Computed values

DFT-r2SCAN predicts that a neutral niobium vacancy (VNb) in Ti2NbN3 (I4/mmm, No. 139) (30-atom cell) has an electronic DOS in a window of about ±0.4 eV centered on the Fermi energy of 0.366 states/eV per atom.
DFT-PBEsol gives a neutral Na vacancy (3-fold site) in Na6GeSe (P-6m2) (24-atom cell, from the pure elements) a formation energy E_f of -0.4 eV.
DFT-PBE gives PtSn4 (001) (Ccce, No. 68) (9.8 Å film) a mean nearest-neighbour (NN) spacing of 2.728 Å, an extent of the slab's atomic coordinates along the surface normal of 8.809 Å and a shortest interatomic distance of 2.686 Å.
DFT (LDA) predicts that Zr5ScVTe2 (Amm2, No. 38) has a volume of 20 Å^3/atom.